DFT results

Within r2SCAN+rVV10, HfO2–Al2O3 glass (67.5 mol% HfO2, 32.5 mol% Al2O3) (remark: a learned potential made the glass) is found to have a mass density of 7.04 g/cm3.